eulytine (bismuth orthosilicate), vanadium-on-Bi substitution, 1 in 8 | DD-PBE0 | calculated occupied-unoccupied gap 4.086 eV | total magnetic moment per cell 2 Bohr magnetons | largest local spin magnetic moment μ_spin 1.861 Bohr magnetons
laitakarite (Bi4Se3), C-on-Se substitution (3-fold site), 1 in 12 | HSE06+D3(BJ) | calculated occupied-unoccupied gap 0.000 eV